Computed values

When the Y-Al pair (Y(Ti)–Al(Ti)) in anatase (titania) (charge -2) is calculated with r2SCAN meta-GGA (remark: such values missed their lab check, which had only other elements), the initial-state Ti 2p BE shift vs. pristine bulk (one atom at 3.0 Å from the defect center, lower-valued of 2 distinct environments there) is -0.60 eV, the initial-state chemical shift of the titanium 2p binding energy, referenced to the perfect lattice, for the atom with the higher value of 2 distinct kinds lying 3.0 Å from the centre of the defect is -0.40 eV, the initial-state Ti 2p core-level binding-energy shift relative to the perfect crystal, averaged over 2 atoms 4.1 Å from the defect center is -0.18 eV and the initial-state Ti 2p core-level binding energy shift relative to the pristine crystal for an atom 4.8 Å from the defect center is -0.47 eV.